Compound, System, Functional, Remark, NQCC C_Q for Ga-71 [MHz]
amorphous InGaZnO4, "Ga atom (bonded to 4 O; 3.99 Å from the defect) at an O vacancy holding one H (charge +1; as H on metal; the missing O was bonded to 1 In, 1 Ga and 1 Zn; nearest metals Ga at 1.8 Å, Zn at 2.1 Å, In at 2.4 Å, Zn at 3.0 Å and Ga at 3.5 Å)", LAK on r²SCAN geometries, "such values missed their lab check; a learned potential made the glass; includes a lasting rearrangement of the glass; the sign means little, as η is near 1", -6.0